NiRhPtZn (space group I-4m2, tetragonal) by DFT-r2SCAN → colour CIELAB (L*) 84, colour CIELAB (a*) -2, colour CIELAB (b*) 6, colour CIELAB (C*) 6